Formula & Case & Theory & Remark & Bond length of the newly formed Si–Cl bond in the product state [Å] & Bond length of the newly formed Ge–H bond in the product state [Å] \\
\hline
mono-Cl-terminated Si(100)-(2×1) (one Cl bonded to each dimer atom) & etch step (*Ge)2SiCl2 + HCl(g) → (*Ge)SiCl3 + *GeH (HCl breaking the Si-Ge back bond; once the site has reacted with 1 Cl2; Ge in place of three of the site's Si neighbours), 1.18 nm² surface cell & r²SCAN+rVV10 & includes the strain of a crowded layer & 2.08 & 1.55 \\